Computed values

Compound, Symmetry, Case, Theory, Remark, Substitution energy [eV]
Bi2Cs3K2Rb, P3m1, "Ba_Rb center, 1 in 4", r²SCAN, -, -0.14
chalcopyrite CdGeAs2, I-42d, "Pb substituting for Cd, 1 in 8", r²SCAN, -, 1.44
Cd5MgS2Se4, R3, "In_Cd center (next to 1 S and 3 Se), 1 in 10", PBEsol, -, 0.95
Ge3Pt4TaY2, C222, "Cu_Pt center (site 3 of 3), 1 in 12", PBEsol, -, 1.59
Rh7Al, Fm-3m, "Au substituting for Rh (next to 2 Al and 10 Rh), 1 in 28", LDA, doubtful: it includes the strain energy of another functional's geometry, 0.57
Pt3Si2Sr, P6/mmm, "Sn_Si center, 1 in 12", r2SCAN+rVV10+SOC, doubtful: it includes the strain energy of another functional's geometry, 0.71
AsGa2Sb, P1, "In_Ga center (site 8 of 8), 1 in 16", SevenNet-l3i5 (machine-learned potential), -, 0.15
Al2Ru, I4/mmm, "Si_Ru center, 1 in 9", SOGGA, -, 3.16
Ga7Te10, R32, "Cd substituting for Te (site 1 of 5), 1 in 20", r²SCAN, doubtful: it includes the strain energy of another functional's geometry, 2.61
Al7Au, Fm-3m, "Zn_Al center (next to 12 Al), 1 in 56", r²SCAN, -, 0.27
BiInMg2, Pmmn, "Hg_In center, 1 in 8", N12, doubtful: it includes the strain energy of another functional's geometry, -0.29
AuIn4PdSr2, Amm2, "Ni_Pd center, 1 in 4", PBEsol, -, 1.11
TiPdSi, Pnma, "In substituting for Si, 1 in 8", SevenNet-l3i5+D3(BJ) (machine-learned potential), -, 2.10
InMgPt2, P4/mmm, "Hg_In center, 1 in 8", r2SCAN+SOC, -, 0.62
Au7Ba2Bi, P-4m2, "Pb_Bi center, 1 in 4", r2SCAN+rVV10, -, 0.05
AuCa2Pt, P4/mmm, "In_Au center, 1 in 8", optB88-vdW, doubtful: it includes the strain energy of another functional's geometry, 1.02
Ag2GeTe3, Cc, "Si substituting for Ge, 1 in 6", HSE06, doubtful: it includes the strain energy of another functional's geometry, -0.08
Fe5Ge3Mn, P-31m, "Co_Mn center (8-fold site), 1 in 4", SevenNet-0 (machine-learned potential), -, -0.01
NbN (niobium(III) nitride), P-62m, "Mo_Nb center (3-fold site), 1 in 18", OFR2, doubtful: it includes the strain energy of another functional's geometry, 1.57
AlF5Mn, Cmcm, "Si_Al center, 1 in 6", PBEsol, -, 3.90
B4NbTi2, Immm, "Zr_Nb center, 1 in 5", HSE06, -, 0.05
CN2NbTa2, P3m1, "P_N center (next to 6 Ta), 1 in 8", PBEsol, -, 2.83
monoclinic lanthanum orthovanadate, -, "As_O center (site 1 of 4), 1 in 16", HSE06, -, 5.96
AlAuHfNi, P-3m1, "Zr_Hf center, 1 in 8", HSE06, -, -0.11
Ba4BiSe2, I41/amd, "P_Se center, 1 in 8", PET-OMAD-S (machine-learned potential), -, 1.06
WTiSi3C5, P3m1, "N substituting for C (next to 1 Si and 3 Ti), 1 in 20", PBEsol, "doubtful: the cells may differ in a second way, such as a distortion that only some of them made, so their differences needn't come from the stated change", -2.84
Ag2SnSTe2, Cm, "Se substituting for Te, 1 in 12", HSE06, doubtful: it includes the strain energy of another functional's geometry, -0.21
C3Hf4O, Cmmm, "B_C center (site 1 of 2), 1 in 12", r²SCAN, -, 1.09
F5OSn2, C2/m, "S_O center, 1 in 4", r2SCAN+rVV10, doubtful: it includes the strain energy of another functional's geometry, 3.16
AlGaNP, P-4m2, "Sn_Al center, 1 in 8", r²SCAN, -, 2.48
Au2Nb, P6/mmm, "Ag_Nb center, 1 in 9", HSE06, doubtful, 1.28
PPd5Sn, P4/mmm, "Ge_Sn center, 1 in 4", HSE06, -, 0.73